First-principles data

crystal & system & theory & remark & result \\
\hline
Cl-terminated Si(111) with one Cl per top-layer Si atom & etch step F2(g) → F (on its neighbour Si) + F (on the site's own Si), with the surface's Si-Si and Si-Si (the named bond) parted, and Si-Cl formed (the first reaction of F2 near the Si-Si back bond of (*Si)2SiCl2; once the site has reacted with 1 Cl2), 1.15 nm² cell & transition-state theory on r2SCAN+rVV10 & this method missed its lab check on barriers; a structure isn't fully relaxed; an adsorbed atom starts beneath the surface; another bond may react more easily; includes the strain of a crowded layer & log10 of the rate of crossing the barrier in s⁻¹ (from the gas at 1 Torr, per free site, 25 °C) -3.0; log10 of the rate of crossing the barrier in s⁻¹ (from the gas at 1 Torr, per free site, 250 °C) -0.2; log10 of the rate of crossing the barrier in s⁻¹ (from the gas at 1 Torr, per free site, 600 °C) 1.5; log10 of the rate constant of crossing the barrier in s⁻¹ (from the adsorbed state, 25 °C) 4.2 \\
α-cristobalite SiO2(101) with 4.9 single silanols per nm² & etch step (*O)3SiF + HF(g) → (*O)2SiF2 + *OH (HF breaking the Si-O back bond; biaxially strained by -2%), 1.57 nm² cell & transition-state theory on HSE06-D3(BJ)//r2SCAN+rVV10 with a CCSD(T) cluster correction & r2SCAN+rVV10 missed its lab check on barriers; a lower path may exist & log10 of the rate of crossing the barrier in s⁻¹ (from the gas at 1 Torr, per free site, 25 °C) -18.1; log10 of the rate of crossing the barrier in s⁻¹ (from the gas at 1 Torr, per free site, 250 °C) -9.3; log10 of the rate of crossing the barrier in s⁻¹ (from the gas at 1 Torr, per free site, 600 °C) -4.5; log10 of the rate constant of crossing the barrier in s⁻¹ (from the adsorbed state, 25 °C) -17.9; log10 of the rate constant of crossing the barrier in s⁻¹ (from the adsorbed state, 250 °C) -5.0; log10 of the rate constant of crossing the barrier in s⁻¹ (from the adsorbed state, 600 °C) 1.9 \\
Ge(111) surface with each topmost Ge atom bonded to one H atom & etch step (*Ge)SiH3 + HF(g) → *GeH + SiH3F(g) (HF breaking the last Si-Ge back bond), 1.25 nm² cell & transition-state theory on r2SCAN+rVV10 & this method missed its lab check on barriers & log10 of the rate of crossing the barrier in s⁻¹ (from the gas at 1 Torr, per free site, 25 °C) -17.9; log10 of the rate of crossing the barrier in s⁻¹ (from the gas at 1 Torr, per free site, 250 °C) -9.2; log10 of the rate of crossing the barrier in s⁻¹ (from the gas at 1 Torr, per free site, 600 °C) -4.4; log10 of the rate constant of crossing the barrier in s⁻¹ (from the adsorbed state, 25 °C) -10.6 \\